First-principles data

Crystal	Case	Functional	Remark	Electron transfer from the lower layer to the upper [×10¹² cm⁻²]
R-type WS2 homobilayer with AbA BcB stacking	under a vertical pressure of 1 GPa, sites lettered from the bottom, anions in capitals	r2SCAN+rVV10	not checked against measurements	2.21